1. V$_2$CaO$_6$ in #12: r²SCAN cell volume per atom 12.3 Å^3/atom
2. cubic AlSb: r2SCAN+rVV10 and r2SCAN (remark: signs depend on the cell's orientation) e14 coefficient -0.09 C m⁻² [experiment: piezoelectric coefficient e14 0.068 C/m² (zincblende, 300 K)]
3. NbAgK$_2$S$_4$ in #70, p-type conduction: HSE06 + spin-orbit coupling Seebeck coefficient S at T = 300 K and doping concentration 1e+18 cm⁻³ 604 uV/K, Seebeck coefficient S at T = 300 K and doping concentration 1e+19 cm⁻³ 407 uV/K, Seebeck coefficient S at T = 300 K and doping concentration 1e+20 cm⁻³ 216 uV/K, Seebeck coefficient S at T = 300 K and doping concentration 1e+21 cm⁻³ 71 uV/K
4. In$_2$SbP in #122, at 600 K: r2SCAN+rVV10 phonon thermal conductivity along the a axis 5.8 W m-1 K-1, κ$_L$,b 5.8 W m-1 K-1, lattice thermal conductivity along [001] 5.6 W m-1 K-1
5. MnNiCa$_2$O$_6$ in #149: r2SCAN+U and HSE06 static k value 10.6
6. paratellurite (TeO$_2$): r²SCAN piezoelectric stress coefficient e$_{33}$ maximized over crystal orientation 0.00 C m⁻², effective d$_{33}$ along the optimum direction 0.0 pC/N, maximum shear piezoelectric coefficient d 9.3 pC/N, hydrostatic d coefficient magnitude 0.0 pC/N, effective g$_{33}$ along the optimum direction 0.0 mV m/N, max. thickness-mode k² 0.0 %
7. Sc$_2$Ba$_3$O$_6$ in #139: r²SCAN formation energy relative to the convex hull 0.0 meV atom⁻¹, E$_{coh}$ per atom 6.16 eV/atom, ρ 5.38 g/cm3
8. V$_3$Mn$_2$O$_8$ in #12: r2SCAN+U max. phonon frequency 756 cm^-1, frequency of the uppermost LO branch as q → 0 756 cm^-1, mean vibrational frequency 368 cm^-1, Debye temperature from the mean lattice vibrational frequency 705 K, max. phononic bandgap width 0 cm^-1, ZPE 68.4 meV atom⁻¹
9. ScBiO$_4$ in #65: r²SCAN max. phonon frequency 713 cm^-1, frequency of the uppermost LO branch as q → 0 709 cm^-1, mean vibrational frequency 345 cm^-1, Debye temperature from the mean lattice vibrational frequency 662 K, max. phononic bandgap width 0 cm^-1, ZPE 64.2 meV atom⁻¹
10. PdSiSeS2 in C2/m: r2SCAN+rVV10 (remark: without LO-TO splitting) highest phonon wavenumber at q = 0 (without LO–TO splitting) 556 cm^-1
11. V$_2$Te$_2$O$_7$F$_2$ in #2: r2SCAN+U+rVV10 and HSE06 frequency ω of the strongest infrared-active mode 601 cm^-1, intensity of the strongest IR band 1527 km/mol, total integrated IR intensity 10930 km/mol, frequency of the highest polar LO mode 1028 cm^-1
12. GaLa$_3$O$_6$ in #36: r²SCAN (remark: without LO-TO splitting) highest phonon wavenumber at q = 0 (without LO–TO splitting) 641 cm^-1
13. VLiRb$_2$O$_4$ in #36: r²SCAN (remark: signs depend on the cell's orientation) electro-optic coefficient r$_{51}$ -2.97 pm/V, electro-optic coefficient r$_{13}$ -2.57 pm/V, electro-optic coefficient r$_{33}$ 2.06 pm/V, electro-optic coefficient r$_{23}$ 0.71 pm/V, electro-optic coefficient r$_{42}$ 0.56 pm/V
14. thortveitite-type In$_2$Si$_2$O$_7$, at 600 K: r²SCAN phonon frequency at which cumulative κ$_{lat}$ reaches 50% of the total 71 cm^-1, phonon frequency at which cumulative κ$_{lat}$ reaches 90% of the total 299 cm^-1
15. AuNa$_2$Sb in #63: r2SCAN and r2SCAN+rVV10 static k value 20.8
16. LaPaN2Te in I4mm, at 600 K: r²SCAN lattice thermal conductivity along the a axis within a single 100 nm grain 4.6 W m-1 K-1, b-axis κ$_{ph}$ within one 100 nm crystallite 4.6 W m-1 K-1, c-axis lattice thermal conductivity of a single 100 nm grain 0.82 W m-1 K-1